First-principles data

At the optB88-vdW level, ordered Hf₀.₅Zr₀.₅W₂ (F-43m) shows a ΔHf of -0.17 eV per atom.
At the DFT (PBEsol) level, ZnRh₂La₂ (C2/c) shows a ΔHf of -0.64 eV per atom.